Simulation summary

rutile germanium(IV) oxide (space group P42/mnm), substitutional Y impurity at the Ge site, charge +1, spin 1, about C2v symmetry, nucleus: O with 3 Ge at 1.87 to 1.92 Å, 2.55 Å from the atom with the most spin, mean of 4 alike / PBEsol on HSE06 geometries (remark: not a gapped ground state in this method) / isotropic ¹⁷O hyperfine coupling a -1.04 MHz / axial ¹⁷O hyperfine coupling b (A∥ = a + 2b) -4.01 MHz / quadrupole coupling eQVzz/h of ¹⁷O 6.94 MHz / net spin on the atom (in its Voronoi cell) 0.048 electrons
beta-gallium sesquioxide, pair made of a substitutional In impurity at the Ga site and a missing Ga atom, charge -1, spin 1, on the Ga site with 4 O at a mean 1.84 Å and the Ga site with 6 O at a mean 2.00 Å, about Cs symmetry, nucleus: O with 2 Ga at 1.97 to 1.98 Å, 7.45 Å from the atom with the most spin / PBEsol on HSE06 geometries / isotropic ¹⁷O hyperfine coupling a -13.5 MHz / axial ¹⁷O hyperfine coupling b (A∥ = a + 2b) -54.1 MHz / quadrupole coupling eQVzz/h of ¹⁷O -10.6 MHz / net spin on the atom (in its Voronoi cell) 0.749 electrons